First-principles data

Within DFT (r2SCAN), the (11-20) ordered Mg0.4Cd0.6Se0.2Te0.8 surface [R3m, #160] (6.8 Å film) is found to have an IP of 5.7 eV. A freestanding sheet of ZrTeS4 [P2/m, #10] (2 layers) was studied in EV93, where its IP equals 5.6 eV. The (010) surface of Cd3Zn2S3Te2 [Cm] (4.2 Å film) was studied in DFT (PBEsol), where its IP equals 5.7 eV. the (001) In2S2Se surface [C2/c, #15] (14.9 Å film) was studied in DFT (r2SCAN), where its IP equals 6.7 eV.